Simulation summary

We ran BEEF-vdW on Al_Ga in cubic FeCo2Ga in Fm-3m, no. 225 (1 of 8 replaced) and found that its N(E) within ~0.4 eV of E_F is 0.419 states/eV per atom, its spin polarisation near the Fermi level is -0.40 %, its net spin magnetization integrated over the cell is 40.14 μ_B and its largest on-site spin moment is 2.767 μ_B.

We ran HISS on an ultrathin sheet of orthorhombic LuScS2Br2 in Pmm2, no. 25 (1L nanosheet) and found that its ionisation energy is 7.9 eV.